Calculated properties

r²SCAN+rVV10 predicts that HNMe2 adsorbed on bare Ru(0001) (non-dissociative adsorption, θ = 0.99 nm⁻²) has a shortest N-Ru bond length between adsorbate and surface of 2.23 angstrom and a largest change in C-N bond length on adsorption of 0.021 angstrom.